DFT results

Within EAM (force field), Pt7Ag5 [P2/m] (remark: without LO-TO splitting) is found to have a highest phonon wavenumber at q = 0 (without LO–TO splitting) of 195 1/cm.
Within vdW-DF-C09, La2Sr [P-3m1, #164] (remark: without LO-TO splitting) is found to have a highest phonon wavenumber at q = 0 (without LO–TO splitting) of 103 1/cm.
Within DFT-PBEsol, Al8Cu [I4/mmm, #139] (remark: without LO-TO splitting) is found to have a highest phonon wavenumber at q = 0 (without LO–TO splitting) of 318 1/cm.
BiSc5Te4 [Immm, #71] was studied in SevenNet-l3i5 (machine-learned potential) (remark: without LO-TO splitting), where its highest phonon wavenumber at q = 0 (without LO–TO splitting) equals 185 1/cm.
AlMgNiPt [F-43m, #216] was studied in DFT-PBEsol (remark: without LO-TO splitting), where its highest phonon wavenumber at q = 0 (without LO–TO splitting) equals 338 1/cm.
CoNi2Cu [I4/mmm] was studied in SevenNet-l3i5 (machine-learned potential) (remark: without LO-TO splitting), where its highest phonon wavenumber at q = 0 (without LO–TO splitting) equals 271 1/cm.
Within DFT-PBEsol, Hf2TaNi [P4/mmm] (remark: without LO-TO splitting) is found to have a highest phonon wavenumber at q = 0 (without LO–TO splitting) of 179 1/cm.
Ag3BaY2 [P4/mmm, #123] was studied in DFT-PBEsol (remark: without LO-TO splitting), where its highest phonon wavenumber at q = 0 (without LO–TO splitting) equals 146 1/cm.
Within PET-OMat-S (machine-learned potential), CrGa2Ir [Fm-3m, #225] (remark: without LO-TO splitting) is found to have a highest phonon wavenumber at q = 0 (without LO–TO splitting) of 213 1/cm.
Within MACE-MPA-0 (machine-learned potential), CdHg4Se2Te3 [I-4m2, #119] (remark: without LO-TO splitting) is found to have a highest phonon wavenumber at q = 0 (without LO–TO splitting) of 156 1/cm.
Ag2Au3 [I4/mmm, #139] was studied in PET-OMat-S (machine-learned potential) (remark: without LO-TO splitting), where its highest phonon wavenumber at q = 0 (without LO–TO splitting) equals 145 1/cm.
Within MACE-MPA-0 (machine-learned potential), Co4Ge6Ti [I-42m, #121] (remark: without LO-TO splitting) is found to have a highest phonon wavenumber at q = 0 (without LO–TO splitting) of 299 1/cm.
CuLa2Pd2 [Immm, #71] was studied in DFT-PBEsol (remark: without LO-TO splitting), where its highest phonon wavenumber at q = 0 (without LO–TO splitting) equals 185 1/cm.
Within DFT-PBEsol, MgPb2SSe2 [P3m1] (remark: without LO-TO splitting) is found to have a highest phonon wavenumber at q = 0 (without LO–TO splitting) of 237 1/cm.
Within DFT-PBEsol, AlHf6Mo [I4/mmm, #139] (remark: without LO-TO splitting) is found to have a highest phonon wavenumber at q = 0 (without LO–TO splitting) of 313 1/cm.
Within SevenNet-l3i5 (machine-learned potential), PdSbSr [I4_1md, #109] (remark: without LO-TO splitting) is found to have a highest phonon wavenumber at q = 0 (without LO–TO splitting) of 154 1/cm.
FeSc6Se2 [P-62m, #189] was studied in DFT-PBEsol (remark: without LO-TO splitting), where its highest phonon wavenumber at q = 0 (without LO–TO splitting) equals 278 1/cm.
Within DFT-PBEsol, Ti2MoCu [P4/mmm] (remark: without LO-TO splitting) is found to have a highest phonon wavenumber at q = 0 (without LO–TO splitting) of 299 1/cm.
Cu2NbZr3 [P4/mmm, #123] was studied in PET-MAD-S 1.6 (machine-learned potential) (remark: without LO-TO splitting), where its highest phonon wavenumber at q = 0 (without LO–TO splitting) equals 218 1/cm.
Ta5Mo [Cmmm] was studied in SevenNet-0 (machine-learned potential) (remark: without LO-TO splitting), where its highest phonon wavenumber at q = 0 (without LO–TO splitting) equals 139 1/cm.
Fe2Co3Ge [P-3m1] was studied in DFT-PBEsol (remark: without LO-TO splitting), where its highest phonon wavenumber at q = 0 (without LO–TO splitting) equals 268 1/cm.
Ag2Cu7 [R-3, #148] was studied in EAM (force field) (remark: without LO-TO splitting), where its highest phonon wavenumber at q = 0 (without LO–TO splitting) equals 245 1/cm.
In2GaNSb2 [P3m1] was studied in MACE-MPA-0 (machine-learned potential) (remark: without LO-TO splitting), where its highest phonon wavenumber at q = 0 (without LO–TO splitting) equals 474 1/cm.
Fe2MoV [P4/mmm, #123] was studied in DFT (r2SCAN) (remark: without LO-TO splitting), where its highest phonon wavenumber at q = 0 (without LO–TO splitting) equals 312 1/cm.